First-principles data

Formula & Functional & Energy from the start [eV] \\
\hline
Si: silicon with 1 Li and 1 H added, and 1 Si removed, in charge state −2, structure ff7afb & PBEsol & -0.60 \\
HfO2: monoclinic HfO2 with 1 C and 1 F added, and 3 O removed, in charge state −1, structure 30e0c3 & PBEsol & -0.29 \\
Al2O3: α-Al2O3 with 1 Mg and 2 H added, and 1 Al removed, in charge state +1, structure 8a6fd6 & DFT-r2SCAN & -0.53 \\
Ru: the Ru(0001) surface with 1 C, 2 N and 2 H added, structure 06a452 & DFT-r2SCAN & -0.33 \\
SiO2: α-quartz with 2 O added, structure 66b736 & PBEsol & -2.28 \\